First-principles data

- RuAuZn2 in #123, V_Zn^0 defect, 32 atoms per supercell: hybrid DFT (HSE06) near-Fermi-level density of states (DOS, window half-width ≈ 0.4 eV) 0.337 states/eV per atom
- Ta2AgF12 in #2: HSE12s theoretical bandgap energy 0.00 eV
- Zn2NBr in #33: DFT-LDA (remark: doubtful: it includes the strain energy of another functional's geometry) ΔE_f -0.60 eV/atom
- Li4YLu3Pt4Ge4 in #215: hybrid DFT (HSE06) mass per unit volume 10.66 g/cm^3, ⟨d_NN⟩ 2.775 angstrom, a-axis length 6.437 angstrom, mean bond length at the Lu site for 8-fold coordination 2.779 angstrom, mean bond length at the Y site for 8-fold coordination 2.812 angstrom
- BaPd2Ge in P63/mmc, (11-20) surface, 8.8 Å film: BLYP electron work function 2.39 eV
- MnAuAg in #107, (100) face, film thickness 5.0 Å: DFT (r2SCAN) (remark: doubtful: it includes the strain energy of another functional's geometry) surface energy σ 1.34 J m-2
- Ta2Nb4C3 in Cm: r²SCAN+SOC near-Fermi-level density of states (DOS, window half-width ≈ 0.4 eV) 0.343 states/eV per atom
- YAgIn5 in #123, Zn_In defect (12-fold site), 1 in every 20 substituted: PET-MAD-S 1.6 (machine-learned potential) ΔE_sub 0.18 eV
- Ti4NbCN4 in #166, P_N defect (next to 6 Ti), 25% P-doped: HSEsol near-Fermi-level density of states (DOS, window half-width ≈ 0.4 eV) 0.306 states/eV per atom
- YAgS2 in #12, (001) face, film thickness 12.2 Å: DFT (PBEsol) E_vac − E_VBM 5.36 eV
- ZrTa2Fe3 in #123, (110) face, film thickness 8.6 Å: DFT (PBEsol) surface energy σ 2.37 J m-2
- Zr3O in #182, Ni_Zr defect, 1 in every 18 substituted: DFT (r2SCAN) a-axis length 5.653 angstrom, length of lattice vector c 5.159 angstrom, ⟨d⟩ from the doped site to its 2 NNs 2.582 angstrom, ΔV/V (per-atom volumes) -0.908 %
- gadolinium monosilicide in #62, (010) face, film thickness 3.8 Å: DFT (PBEsol) maximum atom-resolved spin moment 6.970 μB
- BaSrMg2Bi4 in #107, (100) face, film thickness 4.6 Å: SOGGA E_vac − E_VBM 3.97 eV
- In5SbP2S3 in Pmm2: DFT (PBEsol) theoretical bandgap energy 0.00 eV
- TiNbCAs in #187, (11-20) face, film thickness 8.1 Å: rMS-RPBEl (remark: doubtful: it includes the strain energy of another functional's geometry) surface energy σ 2.23 J m-2
- Zn2InAl2, (100)-oriented film, thickness ≈ 10 Å, indices referred to the ordered cell, Sn substituted for the outermost In: DFT (r2SCAN) electron work function 4.50 eV
- LaBiO4 in #15, (001) face, film thickness 8.3 Å: hybrid DFT (HSE06) surface energy σ 0.96 J m-2
- In2MnZnF6 in #225, Sb_Mn defect, 1 in every 4 substituted: mBEEF (remark: doubtful: the moment doesn't fit the electron count, so bands are partly filled on this k-mesh) cell spin magnetic moment 14.45 μB, maximum atom-resolved spin moment 4.633 μB
- Zr2N2Te in P-3m1, neutral Te vacancy, 30-atom cell: DFT (PBEsol) near-Fermi-level density of states (DOS, window half-width ≈ 0.4 eV) 0.207 states/eV per atom
- MgRhNiIn in F-43m, (110) surface, 8.8 Å film: DFT (r2SCAN) near-Fermi-level density of states (DOS, window half-width ≈ 0.2 eV) 0.500 states/eV per atom
- Rh2CuGe in #225, Fe_Rh defect, 1 in every 16 substituted: r²SCAN+rVV10 ΔE_sub 1.25 eV
- BaSr4Ca in #123: HSEsol theoretical bandgap energy 0.00 eV
- Ti2GaC MAX phase in P63/mmc, Hf substituting for Ti, 1 in 16: r²SCAN+SOC ΔE_sub 0.20 eV
- Hf3TiNi4Si4 in #215: DFT (PBEsol) hole effective mass (harmonic mean over directions) 0.820 mₑ, Hill shear modulus 95.50 GPa, VRH-averaged elastic modulus E 240.8 GPa, highest phonon frequency at q = 0 for the cell used in the calculation 360.5 cm^-1, E_mix (ref. TiNiSi and HfNiSi, both F-43m) 9.555 meV/atom, Poisson's ratio from the Hill-averaged bulk and shear moduli 0.261
- Ca8Mg2In in #44, (100) face, film thickness 8.2 Å: DFT (PBEsol) near-Fermi-level density of states (DOS, window half-width ≈ 0.2 eV) 1.064 states/eV per atom
- wurtzite MgSe in P63mc, Na substituting for Mg, 1 in 18: rVV10 cell spin magnetic moment 0.998 μB, maximum atom-resolved spin moment 0.116 μB
- Mg3Y3Ir2Al in #157, Ag_Ir defect, 1 in every 6 substituted: DFT (r2SCAN) near-Fermi-level density of states (DOS, window half-width ≈ 0.4 eV) 0.599 states/eV per atom
- Zn3HgS3Se in #38: hybrid DFT (HSE06) a-axis length 3.960 angstrom, unit-cell parameter b 7.946 angstrom, length of lattice vector c 11.26 angstrom, mass per unit volume 5.360 g/cm^3, ⟨d_NN⟩ 2.386 angstrom, mean bond length at the Se site for 4-fold coordination 2.479 angstrom
- Pt3Pd5 in R-3m, neutral Pt-on-Pd antisite (site 1 of 3), 32-atom cell, Pt-rich: DFT (PBEsol) formation enthalpy -0.07 eV
- Hf2Pt3Pd, (110)-oriented film, thickness ~7 Å, Ni replacing the outermost Pd atoms: hybrid DFT (HSE06) theoretical bandgap energy 0.00 eV
- Sc3Ru2Ni in P4/mmm, neutral Sc-on-Ru antisite, 24-atom cell, from the pure elements: PET-OMat-S (machine-learned potential) formation enthalpy 1.57 eV